DFT results

formula; space group; system; theory; result
NbW2CN2; Amm2; under uniaxial strain of -3% in the [100] direction, other dimensions fixed; r²SCAN; "mean distance to the closest neighbouring atom 2.168 Å; shortest N nearest-neighbour distance 2.166 Å; maximum distance from N to its first-shell neighbors 2.206 Å"
In2Ga4SeS5; Cm; sheared by +1.8% between the [010] and [100] axes; r²SCAN+D3(BJ); "mean distance to the closest neighbouring atom 2.387 Å; shortest In nearest-neighbour distance 2.492 Å; maximum distance from In to its first-shell neighbors 2.604 Å"